First-principles data

## La3Pt2CuIn3 (#189)
r2SCAN results
unscreened plasma frequency: 3.5 eV
Fermi velocity v_F (rms): 0.46 ×10⁶ m/s
electronic density of states N(E_F) for both spin directions: 0.52 per eV per atom
total e–ph coupling constant: 0.40
λ_tr: 0.43
phonon energy ħω where cumulative λ_tr(ω) reaches λ_tr/2: 9.9 meV

## SrCuScTe2Se (#63), calculated at 600 K
r2SCAN+rVV10 results
phonon frequency at which cumulative κ_lat reaches 50% of the total: 42 1/cm
phonon frequency at which cumulative κ_lat reaches 90% of the total: 118 1/cm

## Bi2MoO6 (#29)
r2SCAN results
one-dimensional rms displacement of Bi atoms at 0 K: 0.032 Å
one-dimensional rms displacement of Mo atoms at 0 K: 0.033 Å
one-dimensional rms displacement of O atoms at 0 K: 0.061 Å

## Mn5GaSe8 (#216)
r2SCAN results
highest lattice vibrational frequency: 256 1/cm
average phonon frequency: 145 1/cm
T_D derived from the average phonon frequency: 278 K
widest phononic band gap: 10 1/cm
energy of zero-point lattice vibrations: 26.9 meV per atom
heat capacity per unit mass at constant volume and 298 K: 0.341 J/g·K